## Ir2USi2 [No. 129]
AM05 results
remark: not the ground state
calculated band gap: 0.00 eV
experimental value: band gap = 0 eV (CaBe2Ge2 type, a metal, no gap)

## C16H30Si2 [No. 2], at a pressure of 1.5 GPa
LDA results
remark: doubtful
mean electron effective mass: 4.11 electron masses

## cubic NaTaO3 [Pm-3m]
BLYP results
Poisson's ratio (Hill average): 0.255
longitudinal speed of sound in a polycrystal: 7.169 km/s
transverse speed of sound in a polycrystal: 4.110 km/s
elastic Debye temperature: 580.4 K

## C2H6Cl5TaTe [Cmc21], at 4 GPa
MACE-MPA-0+D3(BJ) (machine-learned potential) results
remark: without LO-TO splitting
highest zone-center phonon frequency: 3167 cm⁻¹

## In5GaP6 [P3m1], -1% biaxial strain in the (0001) plane
PET-OMat-S (machine-learned potential) results
energy relative to the unstrained cell: 2.188 meV/atom
mean in-plane stress, positive in tension: -1.373 GPa

## FeTiAs [No. 189]
HSE06 results
volume: 13.0 Å³ per atom

## Al3Co2W [No. 123]
SCAN results
volume: 12.4 Å³ per atom

## HgBeP [P63/mmc]
r2SCAN results
formation energy: 0.09 eV per atom

## Ti2NbCr3N6 [No. 156]
PET-OMat-S (machine-learned potential) results
lowest optical phonon at the zone centre (negative if imaginary): 89.91 cm⁻¹

## Ga2Zn2MgSr [No. 164], in the SrMgAg2Ga2 lattice
PBEsol results
calculated band gap: 0.00 eV

## BaAg4As2 [No. 166]
r2SCAN+rVV10 results
density of states within about 0.2 eV of the Fermi level: 0.090 states/eV per atom

## NbWMoSe6 [Cm]
rVV10 results
volume: 21.7 Å³ per atom

## Mg2CoCuO6 [R3]
optPBE-vdW results
remark: doubtful: it includes the strain energy of another functional's geometry
formation energy: -1.60 eV per atom

## ordered Zn0.4Hg0.6S0.4Te0.6 [No. 8]
HSE06 results
remark: doubtful: it includes the strain energy of another functional's geometry
formation energy: -0.41 eV per atom

## Hg3SnSe2Te2 [No. 35]
HSE06 results
calculated smallest direct gap: 0.953 eV

## C12H10Br2CdN2O4 [No. 2]
OFR2 results
remark: doubtful
hole mass (harmonic mean over directions): 1.279 m_e